{"compound": "the first transition state in the aqueous oxidation of the Si-H bond of Si(GeH3)(OH)2-H (a cluster model of SiGe) by H2O2", "system": "3 further explicit waters, etchant at 1 mol/L, multistep oxidation; at this point: Si-O forms and H transfer", "method": "ωB97M-V/SMD//B3LYP-D4", "Si-H WBO (bond to leaving group)": 0.79, "IAO partial charge of the central Si [e]": 1.27, "IAO-derived partial atomic charge on the H being displaced [e]": -0.27, "Wiberg bond index of the forming Si–O bond": 0.34}
{"compound": "the second transition state in the aqueous cleavage of the Si-H bond of Si(OH)3-H by HF2⁻", "system": "3 further explicit waters, etchant at 1 mol/L, associative path; at this point: Si-H breaks and H transfer", "method": "ωB97M-V/SMD//B3LYP-D4", "Si-H WBO (bond to leaving group)": 0.35, "IAO partial charge of the central Si [e]": 1.83, "IAO-derived partial atomic charge on the H being displaced [e]": -0.30}
{"compound": "transition state in the aqueous oxidation of the Si-H bond of Si-H at a corner of a ten-atom cage cut from silicon and capped with H, as on a (111) face (a cluster model of silicon) by peracetic acid", "system": "3 further explicit waters, etchant at 1 mol/L, one-step oxidation; at this point: Si-O forms, H-O forms, Si-H breaks, O-O breaks and 4 H transfers", "method": "ωB97M-V/SMD//B3LYP-D4", "remark": "probably too high, as this functional overestimates saddles with a long O-O bond", "Si-H WBO (bond to leaving group)": 0.64, "IAO partial charge of the central Si [e]": 0.06, "IAO-derived partial atomic charge on the H being displaced [e]": 0.02, "Wiberg bond index of the forming Si–O bond": 0.11}
{"compound": "second transition state in the aqueous oxidation of the Si-H bond of Si(OSiH3)3-H (a cluster model of silicon's native oxide) by H2O2 with H3O⁺", "system": "3 further explicit waters, etchant at 1 mol/L, its parts already together, multistep oxidation; at this point: H-O forms, Si-H breaks, O-O breaks and 2 H transfers", "method": "ωB97M-V/SMD//B3LYP-D4", "Si-H WBO (bond to leaving group)": 0.59, "IAO partial charge of the central Si [e]": 1.68, "IAO-derived partial atomic charge on the H being displaced [e]": -0.22}
{"compound": "second transition state in the aqueous oxidation of the Si-H bond of Si(OH)3-H by H2O2", "system": "3 further explicit waters, etchant at 1 mol/L, multistep oxidation; at this point: H-O forms, Si-H breaks, O-O breaks and H transfer", "method": "ωB97M-V/SMD//B3LYP-D4", "Si-H WBO (bond to leaving group)": 0.52, "IAO partial charge of the central Si [e]": 1.72, "IAO-derived partial atomic charge on the H being displaced [e]": -0.20}
{"compound": "second transition state in the aqueous cleavage of the Si-H bond of Si(SiH3)(NH2)(OH)-H (a cluster model of silicon with nitrogen) by OH⁻", "system": "3 further explicit waters, etchant at 1 mol/L, associative path; at this point: Si-H breaks and 2 H transfers", "method": "ωB97M-V/SMD//B3LYP-D4", "Si-H WBO (bond to leaving group)": 0.15, "IAO partial charge of the central Si [e]": 1.44, "IAO-derived partial atomic charge on the H being displaced [e]": -0.47}
{"compound": "first transition state in the aqueous cleavage of the Si-H bond of SiH3-H by F⁻", "system": "3 further explicit waters, etchant at 1 mol/L, associative path; at this point: Si-F forms", "method": "ωB97M-V/SMD//B3LYP-D4", "Si-H WBO (bond to leaving group)": 0.95, "IAO partial charge of the central Si [e]": 0.62, "IAO-derived partial atomic charge on the H being displaced [e]": -0.17, "Wiberg bond index of the forming Si–F bond": 0.12}
{"compound": "first transition state in the aqueous oxidation of the Si-H bond of Si(OH)2F-H by peracetic acid", "system": "3 further explicit waters, etchant at 1 mol/L, multistep oxidation; at this point: Si-O forms and H transfer", "method": "ωB97M-V/SMD//B3LYP-D4", "Si-H WBO (bond to leaving group)": 0.81, "IAO partial charge of the central Si [e]": 1.70, "IAO-derived partial atomic charge on the H being displaced [e]": -0.24, "Wiberg bond index of the forming Si–O bond": 0.28}
{"compound": "first transition state in the aqueous oxidation of the Si-H bond of Si(BH3⁻)(SiH3)(OH)-H (a cluster model of silicon with boron) by HO2⁻", "system": "3 further explicit waters, etchant at 1 mol/L, multistep oxidation; at this point: Si-O forms", "method": "ωB97M-V/SMD//B3LYP-D4", "remark": "continuum solvation is poor at so high a charge", "Si-H WBO (bond to leaving group)": 0.89, "IAO partial charge of the central Si [e]": 0.79, "IAO-derived partial atomic charge on the H being displaced [e]": -0.19, "Wiberg bond index of the forming Si–O bond": 0.23}
{"compound": "the first transition state in the aqueous cleavage of the Si-H bond of SiH(SiH3)2-H (a cluster model of silicon) by water (helped by F⁻)", "system": "3 further explicit waters, etchant at 1 mol/L, associative path; at this point: Si-O forms and 2 H transfers", "method": "ωB97M-V/SMD//B3LYP-D4", "Si-H WBO (bond to leaving group)": 0.79, "IAO partial charge of the central Si [e]": 0.32, "IAO-derived partial atomic charge on the H being displaced [e]": -0.25, "Wiberg bond index of the forming Si–O bond": 0.23}
{"compound": "the second transition state in the aqueous oxidation of the Si-H bond of Si(GeH3)(SiH3)(OH)-H (a cluster model of SiGe) by peracetic acid", "system": "3 further explicit waters, etchant at 1 mol/L, multistep oxidation; at this point: 2 H transfers", "method": "ωB97M-V/SMD//B3LYP-D4", "Si-H WBO (bond to leaving group)": 0.88, "IAO partial charge of the central Si [e]": 0.74, "IAO-derived partial atomic charge on the H being displaced [e]": -0.17}
{"compound": "second transition state in the aqueous oxidation of the Si-H bond of Si(GeH3)(SiH3)2-H (a cluster model of SiGe) by HO2⁻", "system": "3 further explicit waters, etchant at 1 mol/L, multistep oxidation; at this point: H-O forms, Si-H breaks and O-O breaks", "method": "ωB97M-V/SMD//B3LYP-D4", "remark": "probably too high, as this functional overestimates saddles with a long O-O bond", "Si-H WBO (bond to leaving group)": 0.59, "IAO partial charge of the central Si [e]": 0.44, "IAO-derived partial atomic charge on the H being displaced [e]": -0.07}
{"compound": "the second transition state in the aqueous cleavage of the Si-H bond of Si(GeH3)(SiH3)(OH)-H (a cluster model of SiGe) by HF", "system": "3 further explicit waters, etchant at 1 mol/L, associative path; at this point: Si-H breaks and H transfer", "method": "ωB97M-V/SMD//B3LYP-D4", "Si-H WBO (bond to leaving group)": 0.36, "IAO partial charge of the central Si [e]": 1.03, "IAO-derived partial atomic charge on the H being displaced [e]": -0.29}
{"compound": "the second transition state in the aqueous cleavage of the Si-H bond of Si(SiH3)F2-H (a cluster model of silicon) by HF2⁻", "system": "3 further explicit waters, etchant at 1 mol/L, associative path; at this point: Si-F forms and H transfer", "method": "ωB97M-V/SMD//B3LYP-D4", "Si-H WBO (bond to leaving group)": 0.81, "IAO partial charge of the central Si [e]": 1.39, "IAO-derived partial atomic charge on the H being displaced [e]": -0.26, "Wiberg bond index of the forming Si–F bond": 0.19}
{"compound": "the intermediate in the aqueous cleavage of the Si-H bond of Si(SiH3)(PH2)(OH)-H (a cluster model of silicon with phosphorus) by HF2⁻", "system": "3 further explicit waters, etchant at 1 mol/L, associative path; at this point: adduct", "method": "ωB97M-V/SMD//B3LYP-D4", "Si-H WBO (bond to leaving group)": 0.89, "IAO partial charge of the central Si [e]": 0.89, "IAO-derived partial atomic charge on the H being displaced [e]": -0.19, "bond order (Wiberg) of the new Si–F linkage": 0.36}
{"compound": "the first transition state in the aqueous cleavage of the Si-H bond of Si(SiH3)(NH2)(OH)-H (a cluster model of silicon with nitrogen) by water", "system": "3 further explicit waters, in pure water, associative path; at this point: Si-O forms and 2 H transfers", "method": "ωB97M-V/SMD//B3LYP-D4", "Si-H WBO (bond to leaving group)": 0.86, "IAO partial charge of the central Si [e]": 1.15, "IAO-derived partial atomic charge on the H being displaced [e]": -0.20, "Wiberg bond index of the forming Si–O bond": 0.27}
{"compound": "second transition state in the aqueous oxidation of the Si-H bond of Si(SiH3)3-H (a cluster model of silicon) by H2O2 with NH3", "system": "3 further explicit waters, etchant at 1 mol/L, its parts already together, multistep oxidation; at this point: H-O forms, Si-H breaks and O-O breaks", "method": "ωB97M-V/SMD//B3LYP-D4", "remark": "probably too high, as this functional overestimates saddles with a long O-O bond", "Si-H WBO (bond to leaving group)": 0.61, "IAO partial charge of the central Si [e]": 0.35, "IAO-derived partial atomic charge on the H being displaced [e]": -0.08}
{"compound": "the second transition state in the aqueous cleavage of the Si-H bond of Si(OSiH3)2(SiH3)-H (a cluster model of silicon's native oxide) by OH⁻", "system": "3 further explicit waters, etchant at 1 mol/L, associative path; at this point: Si-H breaks and 2 H transfers", "method": "ωB97M-V/SMD//B3LYP-D4", "Si-H WBO (bond to leaving group)": 0.07, "IAO partial charge of the central Si [e]": 1.49, "IAO-derived partial atomic charge on the H being displaced [e]": -0.47}
{"compound": "intermediate in the aqueous cleavage of the Si-H bond of Si(GeH3)2(SiH3)-H (a cluster model of SiGe) by HF", "system": "3 further explicit waters, etchant at 1 mol/L, associative path; at this point: adduct", "method": "ωB97M-V/SMD//B3LYP-D4", "Si-H WBO (bond to leaving group)": 0.91, "IAO partial charge of the central Si [e]": 0.45, "IAO-derived partial atomic charge on the H being displaced [e]": -0.14, "bond order (Wiberg) of the new Si–F linkage": 0.29}
{"compound": "the intermediate in the aqueous oxidation of the Si-H bond of Si(OH)-H on an edge of a ten-atom cage cut from silicon and capped with H, as on a (100) face (a cluster model of silicon) by peracetic acid", "system": "3 further explicit waters, etchant at 1 mol/L, multistep oxidation; at this point: adduct", "method": "ωB97M-V/SMD//B3LYP-D4", "Si-H WBO (bond to leaving group)": 0.93, "IAO partial charge of the central Si [e]": 0.64, "IAO-derived partial atomic charge on the H being displaced [e]": -0.12}
{"compound": "first transition state in the aqueous oxidation of the Si-H bond of Si(OSiH3)(SiH3)2-H (a cluster model of silicon's native oxide) by peracetic acid", "system": "3 further explicit waters, etchant at 1 mol/L, multistep oxidation; at this point: Si-O forms and 2 H transfers", "method": "ωB97M-V/SMD//B3LYP-D4", "Si-H WBO (bond to leaving group)": 0.89, "IAO partial charge of the central Si [e]": 0.70, "IAO-derived partial atomic charge on the H being displaced [e]": -0.16, "Wiberg bond index of the forming Si–O bond": 0.29}
{"compound": "the first transition state in the aqueous cleavage of the Si-H bond of SiH(SiH3)2-H (a cluster model of silicon) by OH⁻", "system": "3 further explicit waters, etchant at 1 mol/L, associative path; at this point: Si-O forms", "method": "ωB97M-V/SMD//B3LYP-D4", "Si-H WBO (bond to leaving group)": 0.93, "IAO partial charge of the central Si [e]": 0.31, "IAO-derived partial atomic charge on the H being displaced [e]": -0.14, "Wiberg bond index of the forming Si–O bond": 0.20}
{"compound": "the second transition state in the aqueous cleavage of the Si-H bond of SiH(SiH3)2-H (a cluster model of silicon) by HF", "system": "3 further explicit waters, etchant at 1 mol/L, associative path; at this point: Si-H breaks and H transfer", "method": "ωB97M-V/SMD//B3LYP-D4", "Si-H WBO (bond to leaving group)": 0.39, "IAO partial charge of the central Si [e]": 0.60, "IAO-derived partial atomic charge on the H being displaced [e]": -0.31}
{"compound": "second transition state in the aqueous cleavage of the Si-H bond of Si(SiH3)(OH)2-H (a cluster model of silicon) by OH⁻", "system": "3 further explicit waters, etchant at 1 mol/L, associative path; at this point: Si-H breaks", "method": "ωB97M-V/SMD//B3LYP-D4", "Si-H WBO (bond to leaving group)": 0.23, "IAO partial charge of the central Si [e]": 1.45, "IAO-derived partial atomic charge on the H being displaced [e]": -0.45}